DFT results

* triclinic NaNd(SO4)2 (space group #2): r2SCAN mean vibrational wavenumber of the Na sublattice 144 1/cm, mean vibrational wavenumber of the Nd sublattice 140 1/cm, mean vibrational wavenumber of the S sublattice 690 1/cm, mean vibrational wavenumber of the O sublattice 510 1/cm
* LiCaMgSiN3 (space group C2/m), at 300 K: r2SCAN median mean free path of heat carriers 13 nm, thermal-conductivity-weighted median phonon group velocity 4.5 km/s, median relaxation time of heat-carrying phonons 2.7 ps
* Mg6HfO8 (space group Fm-3m): r2SCAN static dielectric constant ε0 11.6
* tetragonal Ba2MgF6 (space group #139): r2SCAN ωLO,max 593 1/cm
* α-pentalithium gallate: r2SCAN Li root mean square displacement (1D RMSD) at 0 K 0.079 Å, Ga root mean square displacement (1D RMSD) at 0 K 0.037 Å, O root mean square displacement (1D RMSD) at 0 K 0.056 Å
* tetragonal Ca2CuO2F2 (space group #139): PBEsol+U static dielectric constant ε0 12.8
* chalcopyrite BeGeP2, hole carriers: HSE06 with spin–orbit coupling maximum PF/τ at 300 K 14 ×10¹⁰ W/(m K² s), maximum PF/τ at 600 K 42 ×10¹⁰ W/(m K² s), maximum PF/τ at 900 K 74 ×10¹⁰ W/(m K² s)
* rhombohedral CaBi2ZrO6 (space group #146), hole carriers: r2SCAN with spin–orbit coupling (remark: The holes are so heavy that they may hop rather than move in bands, which the calculation assumes) thermopower S with 1e+18 carriers/cm³ at 600 K 828 uV/K, thermopower S with 1e+19 carriers/cm³ at 600 K 630 uV/K, thermopower S with 1e+20 carriers/cm³ at 600 K 431 uV/K, thermopower S with 1e+21 carriers/cm³ at 600 K 232 uV/K
* orthorhombic LiVO2(TeO3) (space group #19): HSE06 high-frequency relative permittivity 4.10, RI 2.02, linear birefringence 0.130, reflectance in the transparent region below the gap 0.115, high-frequency polarizability α∞ 12.4 Å³ per formula unit
* CdCl2-type CoCl2 (space group R-3m): r2SCAN+U+rVV10 Co root mean square displacement (1D RMSD) at 0 K 0.049 Å, Cl root mean square displacement (1D RMSD) at 0 K 0.055 Å
* orthorhombic SrRh2B2 (space group #70), mobile electrons: r2SCAN with spin–orbit coupling (remark: The undoped crystal's own electrons and holes change the coefficient by 10 μV/K or more up to 10²¹ per cm³ at 300 K, up to 10²¹ at 600 K and up to 10²¹ at 900 K, and the second set's often at heavier doping and lower temperature too. Those values, of which some even have their sign reversed, hang on the overlap, and on giving electrons and holes the same relaxation time. r2SCAN can close a real gap. HSE06 gives these bands no gap) thermopower S with 1e+18 carriers/cm³ at 900 K 21 uV/K, thermopower S with 1e+19 carriers/cm³ at 900 K 20 uV/K, thermopower S with 1e+20 carriers/cm³ at 900 K 19 uV/K, thermopower S with 1e+21 carriers/cm³ at 900 K -1 uV/K
* monoclinic ZnTi(BO3)2 (space group #14), T = 600 K: r2SCAN κL 2.1 W/(m K), kL (no isotope scattering) 2.1 W/(m K), lattice thermal conductivity κL for 100 nm grains 2.0 W/(m K), thermal diffusivity due to phonons 0.56 mm²/s, ρc_v 3.75 MJ/(m³ K), heat-capacity-weighted relative anharmonic linewidth (% of phonon frequency) 6.4
* orthorhombic MnCr2TeO8 (space group #65), T = 600 K: r2SCAN+U intragranular κ_lat along the a axis (grain size 100 nm) 9.8 W/(m K), lattice thermal conductivity along the b axis within a single 100 nm grain 8.0 W/(m K), κL ∥ c (within one 100 nm grain) 14 W/(m K)
* orthorhombic indium(I) tetrafluoroborate (InBF4) (space group #31), hole carriers: r2SCAN with spin–orbit coupling thermopower S with 1e+18 carriers/cm³ at 600 K 810 uV/K, thermopower S with 1e+19 carriers/cm³ at 600 K 612 uV/K, thermopower S with 1e+20 carriers/cm³ at 600 K 414 uV/K, thermopower S with 1e+21 carriers/cm³ at 600 K 217 uV/K
* monoclinic Na2Fe(SO4)2·2H2O (space group #14): r2SCAN+U (remark: without LO-TO splitting) highest-frequency Γ mode without LO–TO splitting 3425 1/cm
* trigonal ytterbium(II) iodide (YbI2) (space group #164), T = 300 K: r2SCAN+rVV10 frequency at 50% cumulative lattice thermal conductivity for 100 nm grains 32 1/cm, frequency at 90% cumulative lattice thermal conductivity for 100 nm grains 56 1/cm